compound	symmetry	system	functional	result
Ba2Pt	P-3m1	face: (0 0 1)	a learned potential, on slabs that it relaxed and DFT didn't	mean surface energy γ of the equilibrium morphology (slabs relaxed by ML force field, not by DFT) 0.39 J/m^2; area fraction of the dominant facet family in the Wulff shape (MLIP-relaxed slabs, no DFT relaxation) 41 %; flatness of the Wulff construction from slabs optimized with a machine-learned interatomic potential and not with DFT 2.09; Wulff shape elongation (MLIP-relaxed slabs, no DFT relaxation) 1; Wulff particle sphericity Ψ (surface slabs relaxed by a machine-learning force field, not DFT) 0.83; relative area of the {001} form in the equilibrium morphology (slabs optimised with a machine-learning force field, not by DFT) 41 %
Zr32BC24N7(001) slab	P4/mmm	-	the study of adsorption in HSE06+D4 (starting from r²SCAN's structures)	H* adsorption energy ΔE_ads (hybrid DFT, HSE06+D4) -0.64 eV; N* adsorption energy ΔE_ads (hybrid DFT, HSE06+D4) -1.09 eV; HSE06+D4 adsorption energy difference (H minus N) 0.45 eV
BiIn3O6	Ia-3	-	r²SCAN	bulk elastic modulus 158 GPa
LiNiSn	F-43m	-	r²SCAN+rVV10	heat of formation -0.1 eV atom⁻¹